Computed values

We ran DFT (r2SCAN) on CeIn₇(BO₃)₈ in R3̄ and found that its cell volume per atom is 10.9 Å³ per atom.

When HgPtO2 in P21/c is calculated with DFT (r2SCAN), the cell volume per atom is 15.0 Å³ per atom.

When ε-Fe2N-type tungsten hemicarbide is calculated with DFT (r2SCAN), the cell volume per atom is 12.5 Å³ per atom.

We ran DFT (r2SCAN) on PmAlO₃ in R3̄c and found that its cell volume per atom is 10.5 Å³ per atom.

When CsGe₆Nb₂₄Te₂₄ in P2/m is calculated with r2SCAN+rVV10, the cell volume per atom is 27.0 Å³ per atom.

We ran DFT (r2SCAN) on Ti₂Mn₂Pd₃Bi in P4/nmm and found that its cell volume per atom is 18.6 Å³ per atom.

We ran r2SCAN+rVV10 on La₆Ge₆V₅S₂₂ in P1̄ and found that its cell volume per atom is 21.0 Å³ per atom.

When Au₂Ta₄N₃ in P6₃/mmc is calculated with DFT (PBEsol), the cell volume per atom is 12.8 Å³ per atom.

When Na₂Pd₆Si in Fm3̄m is calculated with DFT (r2SCAN), the cell volume per atom is 16.7 Å³ per atom.

We ran DFT (r2SCAN) on Ta₃NbRe₄ in I4/mmm and found that its cell volume per atom is 16.2 Å³ per atom.

We ran DFT (r2SCAN) on Zr₃Si₂As₄ in P4/nmm and found that its cell volume per atom is 18.5 Å³ per atom.

We ran DFT (r2SCAN) on FeCo₂Rh₉ in P3̄m1 and found that its cell volume per atom is 13.3 Å³ per atom.

When Hf₂RuSb₂ in P4̄m2 is calculated with DFT (r2SCAN), the cell volume per atom is 22.8 Å³ per atom.

When Y₂Al₂C₃ in C2/m is calculated with DFT (r2SCAN), the cell volume per atom is 14.6 Å³ per atom.

We ran DFT (r2SCAN) on Ni₁₀Pd₆B in Im3̄m and found that its cell volume per atom is 12.2 Å³ per atom.

When Ba2Gd3Bi3TeO13 in C2/m is calculated with DFT (r2SCAN), the cell volume per atom is 22.4 Å³ per atom.

When BaAgCuSe₂ in Pnma is calculated with DFT (r2SCAN), the cell volume per atom is 23.8 Å³ per atom.

We ran DFT (r2SCAN) on BaPbAlSbO₆ in F4̄3m and found that its cell volume per atom is 12.3 Å³ per atom.

We ran DFT (r2SCAN) on Ti₃Ga₂N₂ in P3̄m1 and found that its cell volume per atom is 12.3 Å³ per atom.

When Ag24RuSb7O32 in C2 is calculated with DFT (r2SCAN), the cell volume per atom is 13.9 Å³ per atom.

When Cr₁₇FeSi₃₆ in P4/mmm is calculated with DFT (r2SCAN), the cell volume per atom is 11.6 Å³ per atom.

When K2MgSn in P21/m is calculated with DFT (r2SCAN), the cell volume per atom is 37.1 Å³ per atom.

When K₅AgPb₃I₁₂ in Pm is calculated with HSEsol, the cell volume per atom is 48.2 Å³ per atom.

When Ta₃Ni₄Si₂ in Cmcm is calculated with DFT (r2SCAN), the cell volume per atom is 12.8 Å³ per atom.

When Cs2Pt3Ge3 in Cmcm is calculated with DFT (r2SCAN), the cell volume per atom is 27.2 Å³ per atom.

When ZnBeSe₂ in Pmn2₁ is calculated with r2SCAN+rVV10, the cell volume per atom is 19.7 Å³ per atom.

When Na₃Al(HPO₄)(PO₄)(OH) in C2/m is calculated with DFT (r2SCAN), the cell volume per atom is 11.0 Å³ per atom.

When KCu2AsSe4 in I-42m is calculated with r2SCAN+rVV10, the cell volume per atom is 23.8 Å³ per atom.

When chalcopyrite ZnSnP2 in I-42d is calculated with HSEsol, the cell volume per atom is 22.2 Å³ per atom.

When Sr2NiSi2 in P21/m is calculated with DFT (r2SCAN), the cell volume per atom is 25.6 Å³ per atom.

When SrScRh3Sn2 in P4/nmm is calculated with r2SCAN+rVV10, the cell volume per atom is 20.1 Å³ per atom.

When Cu2ZnSiSe4 in P-42m is calculated with DFT (r2SCAN), the cell volume per atom is 21.1 Å³ per atom.